Relaxed structures from a DFT study of the gas-phase ligand exchange BCl2CH2CH3 + Zn(C2H5)2 → BCl(CH2CH3)2 + Zn(C2H5)Cl

They can include metastable forms and fragments. Learned potentials proposed many of the starting structures.

The products' complex (1 B, 6 C, 2 Cl, 15 H and 1 Zn atoms, singlet), relaxed in ωB97X-D3(BJ):
25
pbc="F F F"
C 2.182 -1.613 2.657
H 2.67 -2.042 1.768
H 2.48 -2.221 3.526
H 2.595 -0.602 2.802
C 0.662 -1.574 2.491
H 0.27 -2.603 2.387
H 0.195 -1.176 3.411
B 0.074 -0.739 1.281
Cl 0.92 -1.333 -0.43
Cl 0.785 1.144 1.359
Zn 0.764 0.944 -0.953
C -1.5 -0.654 1.056
H -1.868 -1.692 0.97
H -1.939 -0.258 1.99
C -2.011 0.164 -0.132
H -1.713 1.225 -0.057
H -1.643 -0.237 -1.093
H -3.11 0.159 -0.198
C 0.692 2.011 -2.589
H 1.658 1.903 -3.112
H 0.613 3.076 -2.313
C -0.463 1.61 -3.519
H -0.473 2.212 -4.444
H -0.397 0.552 -3.823
H -1.445 1.745 -3.036
